formula	system	method	force on AlBr at 195.98 fs (positive back toward the surface) [eV/Å]	force on AlBr at 246.62 fs (positive back toward the surface) [eV/Å]	force on AlBr at 305.06 fs (positive back toward the surface) [eV/Å]
aluminum (110) (clean starting surface, added bromine coverage 6.7 nm⁻²)	recoil ejection of AlBr from the surface, recoil of 3.651 eV along the outward normal given to the entire AlBr group with the ligands it shares with neighbours, 7 Al–Al, 1 Al–Br and 1 Br–Al surface bonds, Al 2.24 Å beneath the top atom, cell area 0.90 nm², 0 K, one trajectory	r²SCAN molecular dynamics	0.83	0.45	0.11